First-principles data

* gas-phase oxidative addition TaHCp2 + HCl → TaH2Cp2Cl: ωB97X-D3(BJ) (remark: the path may end in a higher isomer of the product) Ta Hirshfeld charge (product) 0.35 e